Calculated properties

| compound | system | method | remark | zero-point correction to the transition-state energy (relative to the separated reactants) [eV] |
|---|---|---|---|---|
| methylated amorphous SiO2 (a model of SiOCH), with 2.8 Si-CH3 and 1.4 OH per nm², carrying the product of O-H* + Ru(dmpd)2 → O-Ru(dmpd)* + Hdmpd | reaction Ru(dmpd)* + H2 → RuH* + Hdmpd, 1.45 nm² cell | r2SCAN+rVV10 | one patch of a glass that a learned potential made; the precursor's own reaction is doubtful; the slab may have a lower form | 0.13 |
| clean W(110) | reaction C8H20NSi* + H2O → SiMe2(nBu)(NMe2) + OH* at a full inhibitor layer of butyl(dimethylamino)dimethylsilane (bound by SiMe2(nBu)(NMe2) → SiC8H20N* + ½ H2; 2.0 per nm²), 1.48 nm² cell | r2SCAN+rVV10 | - | -0.06 |
| clean Ru(0001) | reaction C8H20NSi* + H2O → SiMe2(nBu)(NMe2) + OH* at a full inhibitor layer of butyl(dimethylamino)dimethylsilane (bound by SiMe2(nBu)(NMe2) → SiC8H20N* + ½ H2; 1.9 per nm²), 1.57 nm² cell | r2SCAN+rVV10 | - | -0.06 |